DFT results

- SrYTl2 [Fm-3m]: DFT-PBEsol energy of formation -0.41 eV per atom